Within hybrid DFT (HSE06), LuAuTe₂ (P-42₁m) is found to have a theoretical least direct gap of 0.86 eV.
Within hybrid DFT (HSE06), RuPo2 (Pnnm) is found to have a theoretical least direct gap of 0.97 eV.
Na₂CS₃ (sodium trithiocarbonate) (P-62m) was studied in hybrid DFT (HSE06), where its theoretical least direct gap equals 2.12 eV.
Within hybrid DFT (HSE06), Ba₄Bi₂O (I4mm) is found to have a theoretical least direct gap of 1.07 eV.
Within hybrid DFT (HSE06), Cs3Sb2I9 (R3m) is found to have a theoretical least direct gap of 2.49 eV.
Mg₂AsI (P3m1) was studied in hybrid DFT (HSE06), where its theoretical least direct gap equals 2.47 eV.
defect chalcopyrite cadmium indium selenide was studied in hybrid DFT (HSE06), where its theoretical least direct gap equals 1.85 eV. When it is measured, the smallest direct gap is 1.49 eV (β, absorption edge).
defect chalcopyrite zinc gallium selenide was studied in hybrid DFT (HSE06), where its theoretical least direct gap equals 2.57 eV. Measurements on it find a band gap of 2.2 eV (defect chalcopyrite, 298 K, approximate).
Within hybrid DFT (HSE06), RaBe₂N₂ (I4/mcm) is found to have a theoretical least direct gap of 1.81 eV.
Within r2SCAN+rVV10, AgInI₂ (I4/mcm) is found to have a theoretical least direct gap of 0.85 eV.
ScTeCl (Cccm) was studied in hybrid DFT (HSE06), where its theoretical least direct gap equals 1.40 eV.
Within DFT (r2SCAN), ReAlSi (Fmm2) is found to have a theoretical least direct gap of 0.74 eV.
Within hybrid DFT (HSE06), double perovskite LiBa₂ReO₆ (Fm-3m) is found to have a theoretical least direct gap of 3.30 eV.
SrMg5Sb4 (P-3m1) was studied in hybrid DFT (HSE06), where its theoretical least direct gap equals 1.84 eV.
Within hybrid DFT (HSE06), PbNb₂O₆ (lead metaniobate) (P-31m) is found to have a theoretical least direct gap of 3.56 eV.
Within hybrid DFT (HSE06), K3SbTe3 (P213) is found to have a theoretical least direct gap of 2.40 eV.